## HCl adsorbed on fluorinated bixbyite Y2O3(111), with 9.3 F per nm², coverage 0.52 per nm², intact
r2SCAN+rVV10 results
remark: one of several forms of this termination; at best metastable, as a reacted form is lower in r2SCAN+rVV10; a bond of the surface opens
E_def,surf: 0.44 eV
adsorbate distortion energy: 0.41 eV
interaction energy of the strained adsorbate and surface in the distortion/interaction analysis: -1.43 eV
nonlocal dispersion contribution to the adsorption energy: -0.15 eV
change in vibrational zero-point energy (ZPE) due to adsorption: 0.04 eV
maximum harmonic frequency of the adsorbate: 1263 cm^-1

## the reaction Cu(Cp)* + O* → Cu* + cyclo[CH(O)CHCHCHCH]* on Cu(111)
RPBE//rev-vdW-DF2 results
remark: the saddle is only one stage's, and another may be higher; DFT didn't follow the whole path; the top lies below the separated reactants or products
Ea relative to separately adsorbed reactants: 1.17 eV

## cubic Sc2O3 (Ia-3), S on O's site, with the pure elements as reservoirs
rev-vdW-DF2 with HSE06 band edges results
remark: not checked against measurements
defect formation energy at mid-gap: 4.66 eV
most stable charge state with the Fermi level at midgap: 0.00 e

## clean (110)-oriented RuAl surface, O atom (in C5CrO5; bonded to C, and to Ru of the surface; one of 2 alike) of reacted Cr(CO)6 (split into C5CrO5 (on Al and Ru) and CO (on Al and Ru)), adsorbed at a surface density of 1.00 × 10¹⁴ per cm²
PBEsol ΔSCF on r2SCAN+rVV10 geometries results
remark: not checked against measurements; other products may be lower
BE(O 1s) + Φ(adsorbate-free surface) − BE(O 1s, O bonded to C in Cr(CO)6 gas): -4.16 eV

## cobalt silicide (CoSi2) (Fm-3m, No. 225), unsupported 1.24-nm-thick nanosheet with (100) faces, made, thickness 9 atomic layers, two Si-terminated surfaces, plus an ordered top-side N adlayer, areal density 7.1 at./nm², T = 300 K, I ∥ [011]
RPBE on rescaled r2SCAN geometries results
remark: not checked against measurements
ballistic-limit G/W (chemical potential shift Δμ = -0.2 eV): 10.1 G₀/nm
ballistic-limit G/W (chemical potential shift Δμ = -0.1 eV): 9.50 G₀/nm
ballistic-limit G/W (chemical potential shift Δμ = +0.1 eV): 8.61 G₀/nm
ballistic-limit G/W (chemical potential shift Δμ = +0.2 eV): 8.25 G₀/nm

## In-Ga-O in the amorphous phase (In:Ga at. ratio 3:1), In atom (bonded to 6 O; 2.76 Å from the defect) at an O vacancy holding two H (charge 0; as two H on metals; the missing O was bonded to 3 In; nearest metals In at 1.9 Å, In at 2.1 Å, In at 2.1 Å, In at 3.7 Å and In at 3.7 Å)
LAK on r2SCAN geometries results
remark: such values missed their lab check, which had only other elements; a learned potential made the glass
¹¹⁵In quadrupolar coupling constant C_Q: -194 MHz

## amorphous SiO2 with a surface OH density of 4.1 nm⁻², etch step (*O)3SiF + PF3(g) → (*O)2SiF2 + *OPF2 (PF3 breaking the Si-O back bond), Si site with initial bond lengths Si-F 1.58 Å and Si-O 1.60, 1.61, 1.63 Å, breaking the 1.63 Å bond, 1.45 nm² cell
rev-vdW-DF2//r2SCAN+rVV10 results
remark: not checked against measurements; one patch of a glass that a learned potential made; one site of one small amorphous model; the reference surface relaxed to a lower form; the surface is metastable, as it has a lower form
energy change on adsorption of the intact reactant (negative if bound): -0.37 eV
energy change on forming the product from the separated reactants: -1.18 eV

## wurtzite GaN, defect pair of a vacant gallium site and scandium substituting for gallium, total magnetic moment 1 μB for q = -2 and 0 μB for q = -3
HSE06 results
transition level ε(2-/3-) measured from the VBM: 2.16 eV
transition level ε(2-/3-) measured down from the CBM: 1.05 eV

## reaction Mo(CH2CHCH2)Cp(CO)* → Mo(CH2CHCH2)(CO)* + (Cp)* on Mo(321)
harmonic transition-state theory on optB88-vdW//rev-vdW-DF2 results
remark: the same calculation in rev-vdW-DF2 missed its lab check on barriers; the saddle is mainly another motion than the bond's breaking
log10(kf/s⁻¹) at 200 °C: 10.9
log10(kf/s⁻¹) at 300 °C: 11.2
log10(kf/s⁻¹) at 400 °C: 11.5
log10(k_rev/s⁻¹) at 300 °C, per site at unit coverages: 4.0

## amorphous InGaZnO4 cooled from the melt at 270 K/ps, O atom (bonded to 2 In and 2 Ga; 3.15 Å from the defect) at interstitial H (charge -1; as a hydroxyl; nearest metals Zn at 2.6 Å, In at 2.6 Å, In at 2.7 Å, Ga at 3.0 Å and In at 3.4 Å)
HSE06 on r2SCAN geometries results
remark: such values missed their lab check; a learned potential made the glass; metals trap two of the electrons, and in HSE06 such forms are almost never as stable as charge +1
¹⁷O NMR quadrupolar coupling parameter C_Q: 3.33 MHz

## lutetium platinum germanide (LuPtGe) (Pnma, No. 62), r2SCAN-relaxed structure, b < a < c
LAK results
ballistic conductance per unit area across the (111) plane: 0.480 ×10¹⁵ S/m²

## Br-passivated Ge(001)-(2×1), reaction H2(g) + Br* → H* + HBr(g) (exchange with a surface group; the two bonds swap partners) at a surface Ge atom, surface supercell of 2.56 nm²
rev-vdW-DF2//r2SCAN+rVV10 results
remark: not checked against measurements
energy of adsorption before reaction, with negative values for bound states: -0.03 eV
ΔE_rxn from the separated reactants to the separated products: 0.75 eV
energy change from separated reactants to products still adsorbed on the surface: 0.55 eV
energy of desorption of the gaseous product: 0.20 eV